formula  space group  case  theory  remark  result
SiH3Cl* → SiH2Cl* + H* on the Si-terminated tetragonal WSi2(112) surface with 4.8 CH3/nm² preadsorbed  -  slab area 1.24 × 10⁻¹⁴ cm² per cell  rev-vdW-DF2  the surface itself rearranges; the layer rearranges into a higher form than its reference, and a lower one may exist  Si-H distance in the transition state (breaking bond) 1.81 Å; magnitude of the transition state's imaginary frequency (rigid slab) 666 cm-1; net Bader charge on the adsorbate in the transition state -0.36 e; zero-point correction to the forward barrier -0.12 eV
F-precovered Ir(211) (12.8 F per nm²) with adsorbed CH3OH  -  slab area 1.09 × 10⁻¹⁴ cm² per cell  rev-vdW-DF2  this method missed its lab check on clean surfaces  adsorption energy (negative if bound) -1.66 eV; change in adsorption energy from the clean surface (positive if weaker) -0.74 eV
gaseous La(NH2)(NMe2)2  -  name: amidobis(dimethylamido)lanthanum  PBE0-D3(BJ)//ωB97X-D3(BJ)  not checked against measurements  vertical ionization energy 6.80 eV; adiabatic ionization energy 6.51 eV; vertical electron affinity 0.23 eV; adiabatic electron affinity 0.32 eV; anion vertical detachment energy 0.49 eV
amorphous SiO2 with 4.1 OH per nm²  -  reaction O-H* + O-GeCl3* → (O)2GeCl2* + HCl (later ligand exchange; following O-H* + GeCl4 → O-GeCl3* + HCl; the grafted Ge is bonded to one O of the surface), 1.45 nm² cell  transition-state theory on ωB97M-V//r²SCAN+rVV10  r2SCAN+rVV10 missed its lab check on barriers; a higher saddle may lie on the way; one patch of a glass that a learned potential made  log10 of the rate constant of crossing the barrier in s⁻¹ (100 °C) -5.2; log10 of the rate constant of crossing the barrier in s⁻¹ (200 °C) -1.5; log10 of the rate constant of crossing the barrier in s⁻¹ (300 °C) 0.9; log10 of the rate constant of crossing the barrier in s⁻¹ (400 °C) 2.6
CH3NC(CH3)O* → CH3C(O)NCH2* + H* on Cu(111)  -  -  harmonic transition-state theory on r²SCAN+rVV10//rev-vdW-DF2  the same calculation in rev-vdW-DF2 missed its lab check on barriers  log10 of the forward rate constant in s⁻¹ (200 °C) -0.1; log10 of the forward rate constant in s⁻¹ (300 °C) 2.1; log10 of the forward rate constant in s⁻¹ (400 °C) 3.6; log10 of the backward rate constant in s⁻¹ (300 °C, per site at unit coverages) 6.8
reaction SiH* → H* + Si* on Si-terminated Mo3Si(110) precovered with 5.9 O per nm²  -  slab area 1.35 × 10⁻¹⁴ cm² per cell  RPBE//rev-vdW-DF2  not checked against measurements  reaction energy (each species adsorbed separately) 0.22 eV
gaseous TaCl5(py)  -  name: pentachloro(pyridine)tantalum  G0W0@ωB97X-D3(BJ)//ωB97X-D3(BJ)  not checked against measurements  binding energy of occupied level 1 (counted from the highest, with levels of like energy grouped) 10.5 eV; binding energy of occupied level 2 (counted from the highest, with levels of like energy grouped) 10.5 eV; binding energy of occupied level 3 (counted from the highest, with levels of like energy grouped) 11.1 eV; binding energy of occupied level 4 (counted from the highest, with levels of like energy grouped) 11.3 eV; binding energy of occupied level 5 (counted from the highest, with levels of like energy grouped) 11.4 eV; binding energy of occupied level 6 (counted from the highest, with levels of like energy grouped) 11.6 eV
otherwise bare Si0.5Ge0.5(001)-2×1 surface, biaxially strained by −2.0% to match the in-plane lattice of Si  -  reaction SiH2* → SiH* + H* (decomposition of an adsorbed fragment; the group's H moves to a surface Si atom that is two bonds from its site) bridging the two atoms of one dimer (Si and Si), slab model with a 2.36 nm² lateral cell  transition-state theory on r²SCAN+rVV10  this method missed its lab check on barriers; one random arrangement of the alloy; the path was followed in a higher electronic state  log10 of the rate constant of crossing the barrier in s⁻¹ (400 °C) 5.6; log10 of the rate constant of crossing the barrier in s⁻¹ (600 °C) 7.3; log10 of the rate constant of crossing the barrier in s⁻¹ (800 °C) 8.3; log10 of the rate constant of crossing the barrier in s⁻¹ (1000 °C) 9.1
MgO (magnesium monoxide)  -  complex formed by N at the O position and Ti at the Mg position, charge -1, spin 1, about C2 symmetry, nucleus: O with 5 Mg at 2.02 to 2.14 Å and 1 Ti at 2.20 Å, 2.2 Å from the atom with the most spin, mean of 2 alike  r²SCAN on HSE06 geometries  in a test radical the isotropic part was over 25% off the all-electron value  isotropic ¹⁷O hyperfine coupling a -2.33 MHz; axial ¹⁷O hyperfine coupling b (A∥ = a + 2b) 1.27 MHz
Ti3SiC2 (titanium carbosilicide)  P6_3/mmc, #194  O_{i} migration, resting state: O_C + kicked-out C  r²SCAN+rVV10 on rescaled r²SCAN geometries  not checked against measurements; the lowest interstitial has a host atom off its site, which may take a high barrier to reach; reaching this path from the most stable site may cost more  migration barrier for diffusion within the (001) plane (without zero-point energy) 1.23 eV; migration barrier for diffusion within the (001) plane (with zero-point energy from r2SCAN) 1.21 eV
TiAlN2  I4_1/amd, #141  Rh_{i} migration, alloy with an ordered atomic arrangement  PBEsol on r²SCAN geometries  not checked against measurements  migration barrier (along [100]) 1.73 eV; migration barrier (in all three dimensions) 1.86 eV; solution energy at the highest saddle (against bulk Rh) 10.00 eV
pristine NiAl(110)  -  ordered monolayer of the phosphonic acid C7H9O3P (R-PO(OH)2 → RPO3H* + ½ H2, R = benzyl), 4.33 × 10¹⁴ molecules/cm², 2 per cell  BEEF-vdW on rev-vdW-DF2 geometries  not checked against measurements  reaction energy per molecule (from the uncoated surface and the gas, negative if favourable) -2.18 eV; work function of the uncoated surface 4.89 eV
amorphous In-Ga-Zn-O (In:Ga:Zn = 3:2:1)  -  Zn atom (bonded to 4 O; 3.47 Å from the defect) at interstitial H (charge +1; as a hydroxyl; nearest metals In at 2.4 Å, In at 2.6 Å, Ga at 3.0 Å, In at 3.1 Å and In at 3.3 Å)  r²SCAN  not checked against measurements; a learned potential made the glass; without the cell's charged background, about 0.2 eV higher per unit of positive charge; with the core hole its sign may differ  initial-state Zn 1s binding-energy shift (relative to its element's mean in the defect-free film) 0.03 eV; initial-state Zn 1s binding-energy shift (relative to the same atom without the defect) 0.01 eV
amorphous In-Ga-Zn-O (In:Ga:Zn = 1:3:2)  -  O atom (bonded to 3 Ga and 1 Zn; 3.07 Å from the defect) at an O vacancy holding one H (charge +1; as H on metal; the missing O was bonded to 1 Ga and 3 Zn; nearest metals Zn at 1.9 Å, Zn at 1.9 Å, Ga at 2.4 Å, Zn at 3.0 Å and Ga at 3.4 Å)  r²SCAN  such values missed their lab check; a learned potential made the glass  quadrupole coupling C_Q of ¹⁷O 2.35 MHz; field-gradient asymmetry η 0.57
initially clean buckled-dimer Si(100)-p(2×2) with 13.5 F atoms added per nm²  -  one impact of a neutral 35 eV Ar atom, normally incident, aimed 0.72 Å from F at height 1.0 Å and 1.81 Å from Si at depth 0.2 Å, substrate temperature 0 K, depths relative to the highest substrate atom, negative above it  r²SCAN molecular dynamics  one trajectory, not a mean  depth of the projectile (at 32.2 fs) -1.12 Å; depth of the projectile (at 42.5 fs) -0.77 Å; depth of the projectile (at 77.8 fs) -0.50 Å; depth of the projectile (at 129.4 fs) -0.65 Å; depth of the projectile (at 198.4 fs) -1.77 Å; depth of the projectile (at 258.4 fs) -2.99 Å
clean α-Al2O3(0001) slab  -  surface Al atom (bonded to 3 O, and to O of the adsorbate; 0.5 Å above the adsorbate-free surface's top heavy atom) beside intact adsorbed HCHO, surface coverage 0.73 nm⁻²  PBEsol ΔSCF on r²SCAN+rVV10 geometries  -  core-level Al 2p3/2 binding-energy shift (relative to the substrate's own line) -0.08 eV
GaAs (gallium monoarsenide)  -  complex formed by Si at the Ga position and an As monovacancy, charge +1, spin 1/2, about Cs symmetry, nucleus: As with 4 Ga at 2.45 to 2.46 Å, 6.18 Å from the atom with the most spin, mean of 2 alike  r²SCAN on HSE06 geometries  this charge is never the stable one; the isotropic part lacks core polarization; in a test radical the isotropic part was over 25% off the all-electron value  isotropic ⁷⁵As hyperfine coupling a 29.7 MHz; axial ⁷⁵As hyperfine coupling b (A∥ = a + 2b) 5.93 MHz
solid Cr(C6H9)(C5H5)(CO)2 (C6H9 has SMILES C1=CCCC[CH-]1)  -  crystalline molecular solid, P21/c symmetry, primitive-cell Z = 4  r²SCAN-D4//rev-vdW-DF2  the same calculation in rev-vdW-DF2 missed its lab check on differences between like compounds; melting and decomposition are ignored; this method overstates metal-organics' vapor pressures, on average over tenfold  log10 of the vapor pressure in Pa (25 °C) 0.2; log10 of the vapor pressure in Pa (50 °C) 1.4; log10 of the vapor pressure in Pa (100 °C) 3.3; log10 of the vapor pressure in Pa (150 °C) 4.8; sublimation temperature at a vapor pressure of 1 Torr 340 K
amorphous Ga-Zn-O with Ga:Zn = 1:1  -  O atom (bonded to 2 Ga and 2 Zn; to 2 Ga and 1 Zn without the defect; 2.93 Å from the defect) at an O vacancy holding one H (charge +1; as H on metal; the missing O was bonded to 1 Ga and 2 Zn; nearest metals Zn at 1.6 Å, Zn at 1.9 Å, Ga at 2.8 Å, Ga at 3.2 Å and Ga at 3.4 Å)  HSE06 on r²SCAN geometries  such values missed their lab check; a learned potential made the glass; includes a lasting rearrangement of the glass; the sign means little, as η is near 1  quadrupole coupling C_Q of ¹⁷O -3.38 MHz
pre-reaction complex of the gas-phase oxidative addition W(CO)5 + PH3 → WH(PH2)(CO)5  -  singlet state  PBE0-D3(BJ)//ωB97X-D3(BJ)  not checked against measurements  enthalpy at 298 K relative to the separated reactants -164.5 kJ/mol
surface reaction SiHCl3* → SiCl3* + H* over Si-terminated CoSi2(111) with a preadsorbed ethylcyclopentadienyl density of 3.4 per nm²  -  slab area 1.49 × 10⁻¹⁴ cm² per cell  harmonic transition-state theory on rev-vdW-DF2  this method missed its lab check on clean surfaces' barriers; the layer has a lower arrangement that the search missed; the barrier may be too high, as the path starts above the reactants' lowest state; the layer rearranges into a higher form than its reference, and a lower one may exist; the barrier may be too low, as DFT didn't follow the whole path; may be too fast, as any rise to the separated fragments isn't counted  log10 of the forward rate constant in s⁻¹ (200 °C) -10.7; log10 of the forward rate constant in s⁻¹ (300 °C) -6.7; log10 of the forward rate constant in s⁻¹ (400 °C) -3.8; log10 of the reaction probability per collision from the gas (300 °C, if the layer doesn't block it) -19.4
Sn_i in a-C:H with 36 at.% H  -  0 charge state, average over supercells  HSE06 on r²SCAN geometries  not checked against measurements; the glass is a bond-switching model; a lower path may be missing  barrier to migrate 10 Å from its lowest site 3.02 eV
4-atom palladium nucleus on the surface of monolayer MoTe2  -  unreacted adsorbed state  r²SCAN+rVV10  this method missed its lab check; rests on an intact structure that is metastable against reacting with the surface  energy of the heaped or upright form less the flat-lying form -0.04 eV
zinc-blende GaP  F-43m  Ag on Ga's site, in its lowest form at each charge  DD-r²SCAN  the spin is unsure; not checked against measurements  transition level above valence band (0/-1) 0.50 eV; pressure coefficient of the transition level's height above the valence band (0/-1) 0 meV/GPa; pressure coefficient of the transition level's depth below the conduction band (0/-1) -17 meV/GPa